First-principles data

Compound, Space group, System, Functional, Remark, Result
In2Ga2TiN5, "R3m, No. 160", -, DFT-PBEsol, -, formation energy -0.4 eV/atom
dicalcium stannide, "Fm-3m, No. 225", constrained to the Ca2Ge lattice, PET-OMat-S (machine-learned potential), -, lowest optical phonon at the zone centre (negative if imaginary) 175.1 cm⁻¹
Mo2P3, P-6m2, +1.5% biaxial strain in the (0001) plane, WC, -, density of states within about 0.2 eV of the Fermi level 0.211 states/eV per atom
BaCuInSi2, "I-4m2, No. 119", -, DFT-PBEsol, -, density of states within about 0.2 eV of the Fermi level 0.200 states/eV per atom
ordered ZnS0.2Te0.8, "R3m, No. 160", +3.38% shear deformation between [11-20] and [0001], DFT-HSE06, -, calculated band gap 1.4 eV
Li2MgGeTe4, "I-4, No. 82", "(001) biaxial strain, ε = +1%", DFT-r2SCAN, without LO-TO splitting, highest zone-center phonon 325 cm-1
ordered CaHf0.5Zr0.5Sb0.5P1.5, "Pm, No. 6", "(001) biaxial strain, ε = -0.5%", HSE03+SOC, -, volume 23 Å³/atom
CaPbZr2O6, "Imm2, No. 44", -, DFT-HSE06, -, volume 14 Å³/atom
Heusler ZrPd2Sn, -, -, PET-MAD-S 1.6 (machine-learned potential), without LO-TO splitting, highest zone-center phonon 153 cm-1
Ga3AsN2, "Cmc21, No. 36", -, PET-MAD-S 1.6 (machine-learned potential), -, volume 14 Å³/atom
ZrAuGa, "F-43m, No. 216", -, DFT-HSE06, -, calculated band gap 0.9 eV
RbLi2YCl6, R-3, -, DFT-r2SCAN, -, volume 29 Å³/atom
Mo4GaGeC2, "P-6m2, No. 187", -, DFT-PBEsol, without LO-TO splitting, highest zone-center phonon 616 cm-1
Ba4GeP, "P4/mmm, No. 123", -, DFT (LDA), -, formation energy -0.7 eV/atom
Cs2SeF2Br2Cl2, "Fmmm, No. 69", -, DFT-PBEsol, -, electron effective mass 0.66 m_e
Ba4Ga4Al3Si, "I-42m, No. 121", -, DFT-r2SCAN, -, formation energy -0.4 eV/atom
Cd2Al2O5, Ima2, on the lattice of Ca2Al2O5, DFT-PBEsol, doubtful, mean electronic relative permittivity 4.389; long-wavelength refractive index (mean over directions) 2.095
ordered Hf0.5Zr1.5ZnN, "Cm, No. 8", -, DFT-PBEsol, -, longitudinal speed of sound in a polycrystal 5.023 km/s; transverse speed of sound in a polycrystal 2.542 km/s; elastic Debye temperature 339.9 K
Ca2Ag2SeTeF2, "P4mm, No. 99", -, DFT-r2SCAN, -, lattice constant a 4.071 Å; lattice constant c 9.451 Å; density 5.731 g/cm³; mean distance to the nearest neighbour 2.596 Å
Al6C3Te2S, "C2, No. 5", -, DFT-r2SCAN, -, formation energy -0.3 eV/atom
K4Na2PAs, P-6m2, -, DFT-r2SCAN, -, calculated band gap 0.7 eV
cubic perovskite BaNbO3, "Pm-3m, No. 221", under an applied pressure of 5 GPa, HSEsol, -, calculated band gap 0.0 eV
Ba5MgS6, C2/m, -, SevenNet-0 (machine-learned potential), -, shear modulus (Hill average) 19.04 GPa; Young's modulus (Hill average) 49.57 GPa; Poisson's ratio (Hill average) 0.302; longitudinal speed of sound in a polycrystal 4.081 km/s; transverse speed of sound in a polycrystal 2.175 km/s; elastic Debye temperature 230.1 K
IrAgCu3, "Cm, No. 8", "(001) biaxial strain, ε = +1.2%", DFT-HSE06, -, "density of states within about 0.2 eV of the Fermi level 0.377 states/eV per atom; energy relative to the unstrained cell 3.980 meV/atom; mean in-plane stress, positive in tension 3.796 GPa"
ordered Ti0.5Zr0.5MoSi, "I4mm, No. 107", -, DFT-PBEsol, -, lowest optical phonon at the zone centre (negative if imaginary) 140.4 cm⁻¹
GeSi3C3Sn, "Pmm2, No. 25", -, DFT (LDA), -, calculated band gap 0.0 eV
CaZnVO4, "Imma, No. 74", -, DFT-PBEsol, -, volume 12 Å³/atom
Pd2InSn, "P4/mmm, No. 123", -, DFT-PBEsol, -, bulk modulus 129 GPa
PbSiS2Se2, "C2, No. 5", -, SCAN+rVV10, -, volume 27 Å³/atom
strontium mononitride, "C2/m, No. 12", -, PET-OMAD-S (machine-learned potential), -, volume 21 Å³/atom
CdBe3SeTe3, R3m, at 2 GPa, SCAN+rVV10, -, calculated band gap 2.2 eV
Ca3Sc2O6, "I4/mmm, No. 139", constrained to the Ca3Al2O6 lattice, r²SCAN+D3(BJ), -, lowest optical phonon at the zone centre (negative if imaginary) 83.98 cm⁻¹; mean electronic relative permittivity 3.971; long-wavelength refractive index (mean over directions) 1.993; birefringence (extraordinary less ordinary index) -0.018